First-principles data

a Si dangling bond (backed by one Ge, one O and one Si) with Sb in place of the Si near the interface of HfO2/SiO2 on Si0.5Ge0.5(001) strained to Si (0.6 Å into the Si0.5Ge0.5 from interface 1, the upper (001) face of Si0.5Ge0.5 against SiO2) was studied in HISS (remark: one site in one model; not checked against measurements), where its passivation reaction energy (negative if exothermic) exchanging atoms with rhombohedral Sb and Si (Fermi level at mid-gap of Si0.5Ge0.5) equals 0.19 eV.